Computed values

When the reaction [C4H9S]* + MoO2Cl2 → Cl* + [C4H9S]MoO2Cl at a full inhibitor layer of butanethiol (bound by BuSH + F* → C4H9S* + HF; 4.2 per nm²) on F-terminated amorphous HfO2 (6.7 F nm⁻²) (1.19 nm² periodic slab, gas held at 10 Pa) is calculated with transition-state theory on optB88-vdW//r²SCAN+rVV10 (remark: not checked against measurements; an unconfirmed saddle; one patch of a glass that a learned potential made; the slab has a lower form; with estimated vibrations), the Arrhenius E_a of the reaction from the adsorbed state at 400 °C is 0.40 eV, the log10 of the rate constant from the adsorbed state in s⁻¹ at 400 °C is 10.2, the log10 k_r (reverse reaction, k_r in s⁻¹) at 400 °C is 11.3 and the log10 of the reactive uptake coefficient at 400 °C is -2.3. We ran transition-state theory on rev-vdW-DF2//r²SCAN+rVV10 on the reaction N-H* + Hf(NMe2)4 → N-Hf(NMe2)3* + HNMe2 (Hf(NMe2)4 = tetrakis(dimethylamido)hafnium) at a full inhibitor layer of phenol (bound by phenol → C6H5O* + H*; 1.7 per nm²) on NH2/NH-terminated amorphous Si3N4 (4.3 NH2/nm², 4.3 NH/nm²) (1.16 nm² periodic slab, gas held at 10 Pa) (remark: not checked against measurements; its edge-sharing tetrahedra may be unusually reactive; one patch of a glass that a learned potential made; the slab has a lower form; with estimated vibrations) and found that its Arrhenius E_a of the reaction from the adsorbed state at 250 °C is 0.84 eV, its log10 of the rate constant from the adsorbed state in s⁻¹ at 250 °C is 2.4, its log10 k_r (reverse reaction, k_r in s⁻¹) at 250 °C is 11.2 and its log10 of the reactive uptake coefficient at 250 °C is -8.3. When the reaction Hf(NMe2)4 → C8H23HfN4* + H* (by C-H scission; Hf(NMe2)4 = tetrakis(dimethylamido)hafnium) at a full inhibitor layer of phenol (bound by phenol → C6H5O* + ½ H2; 2.5 per nm²) on clean Ru(0001) (1.57 nm² periodic slab, gas held at 10 Pa) is calculated with transition-state theory on optB88-vdW//r²SCAN+rVV10 (remark: not checked against measurements; with estimated vibrations), the Arrhenius E_a of the reaction from the adsorbed state at 250 °C is 0.74 eV, the log10 of the rate constant from the adsorbed state in s⁻¹ at 250 °C is 1.5, the log10 k_r (reverse reaction, k_r in s⁻¹) at 250 °C is 5.0 and the log10 of the reactive uptake coefficient at 250 °C is -8.8. We ran transition-state theory on r²SCAN+rVV10 on the reaction [C4H11O3P]* + Ru(tmm)(CO)3 → [C4H11O3P]Ru(tmm)(CO)2* + CO (Ru(tmm)(CO)3 = tricarbonyl(trimethylenemethane)ruthenium) at a full inhibitor layer of butylphosphonic acid (bound by BuPO3H2 + OH* → PC4H10O3* + H2O; 3.8 per nm²) on disordered RuO2 layer on Ru(0001), with 3.8 OH per nm² (a model of ruthenium's native oxide) (1.57 nm² periodic slab, gas held at 10 Pa) (remark: not checked against measurements; one patch of a glass that a learned potential made; with estimated vibrations) and found that its Arrhenius E_a of the reaction from the adsorbed state at 250 °C is 1.73 eV, its log10 of the prefactor of the reaction from the adsorbed state in s⁻¹ at 250 °C is 12.8, its log10 of the rate constant from the adsorbed state in s⁻¹ at 250 °C is -3.9, its log10 k_r (reverse reaction, k_r in s⁻¹) at 250 °C is 6.2, its Arrhenius desorption energy E_des of the gaseous product, T = 250 °C is 0.45 eV and its log10(ν_des / s⁻¹) of the gaseous product at 250 °C is 14.3. We ran transition-state theory on r²SCAN+rVV10 on the reaction Mo(CO)6 → Mo(CO)5* + CO at a full inhibitor layer of trimethoxy(phenyl)silane (bound by SiPh(OMe)3 + H* → SiC8H11O2* + CH4O; 1.8 per nm²), less one molecule per cell, on amorphous Al2O3 with 7.2 OH per nm² (1.11 nm² cell, gas at 10 Pa) (remark: not checked against measurements; one patch of a glass that a learned potential made; the slab has a lower form; with estimated vibrations) and found that its Arrhenius E_a of the reaction from the adsorbed state at 250 °C is 1.20 eV, its log10 of the prefactor of the reaction from the adsorbed state in s⁻¹ at 250 °C is 13.1, its log10 of the rate constant from the adsorbed state in s⁻¹ at 250 °C is 1.6, its log10 k_r (reverse reaction, k_r in s⁻¹) at 250 °C is 7.4 and its log10 of the reactive uptake coefficient at 250 °C is -8.6. When the reaction O-H* + HfCl4 → O-HfCl3* + HCl at a full inhibitor layer of (dimethylamino)dimethyl(3,3,3-trifluoropropyl)silane (bound by SiMe2(C2H4CF3)(NMe2) + H* → SiC5H10F3* + C2H7N; 2.1 per nm²), less one molecule per cell, on amorphous SiO2 with 4.1 OH/nm² (1.45 nm² periodic slab, gas held at 10 Pa) is calculated with transition-state theory on r²SCAN+rVV10 (remark: not checked against measurements; one patch of a glass that a learned potential made; the slab has a lower form; with estimated vibrations), the Arrhenius E_a of the reaction from the adsorbed state at 250 °C is 0.61 eV, the log10 of the prefactor of the reaction from the adsorbed state in s⁻¹ at 250 °C is 13.1, the log10 of the rate constant from the adsorbed state in s⁻¹ at 250 °C is 7.2, the log10 k_r (reverse reaction, k_r in s⁻¹) at 250 °C is 10.0, the Arrhenius desorption energy E_des of the gaseous product, T = 250 °C is 0.35 eV and the log10(ν_des / s⁻¹) of the gaseous product at 250 °C is 15.6. When the reaction Ru(acac)2(CO)* + H2 → RuH(acac)(CO)* + Hacac on amorphous TiO2 with 4.1 OH per nm², carrying the product of Ru(acac)2(CO)2 → Ru(acac)2(CO)* + CO (1.46 nm² periodic slab, gas held at 10 Pa) is calculated with transition-state theory on HSE06-D3(BJ)//r²SCAN+rVV10 (remark: not checked against measurements; one patch of a glass that a learned potential made), the Arrhenius E_a of the reaction from the adsorbed state at 250 °C is 0.83 eV, the log10 of the rate constant from the adsorbed state in s⁻¹ at 250 °C is 2.0 and the log10 of the reactive uptake coefficient at 250 °C is -12.2. When the reaction [C8H17S]* + Ru(tmm)(CO)3 → [C8H17S]Ru(tmm)(CO)2* + CO (Ru(tmm)(CO)3 = tricarbonyl(trimethylenemethane)ruthenium) at a full inhibitor layer of 1-octanethiol (bound by OctSH → C8H17S* + ½ H2; 5.6 per nm²), less one molecule per cell, on clean TiN(100) (1.78 nm² periodic slab, gas held at 10 Pa) is calculated with transition-state theory on optB88-vdW//r²SCAN+rVV10 (remark: not checked against measurements; from a constrained structure, not a true saddle; its electronic state is in doubt; the reference layer relaxed to a lower form; with estimated vibrations), the Arrhenius E_a of the reaction from the adsorbed state at 250 °C is 3.35 eV and the log10 of the rate constant from the adsorbed state in s⁻¹ at 250 °C is -21.0.